When Hf2 N5 Nb1 Zr2 (I4mm, #107) is calculated with PBEsol, the elastic constant C33 is 609.4 GPa, the elastic constant C44 is 117.0 GPa, the Hill-averaged Poisson ratio is 0.256, the isotropic aggregate VP is 7.019 km s⁻¹, the transverse wave speed cT in a polycrystalline solid is 4.017 km s⁻¹ and the Debye characteristic temperature from elastic data is 590.7 K. We ran r²SCAN+SOC on Hg substituting for Au in Mg3Au2Zn (P4/mmm) (1 in 16) (remark: doubtful: it includes the strain energy of another functional's geometry) and found that its substitutional energy is 0.76 eV.